WO2F2(OH)(H2O)⁻ (aq), dist. oct., spin mult. 1
functional: ωB97M-V/SMD//B3LYP-D4 with no outer waters
lowest Wiberg bond order from W to F: 0.45
highest Wiberg bond order from W to F: 0.56
lowest Wiberg bond order from W to oxo: 1.60
highest Wiberg bond order from W to oxo: 1.63
Wiberg bond order from W to hydroxide: 0.75
Wiberg bond order from W to water: 0.17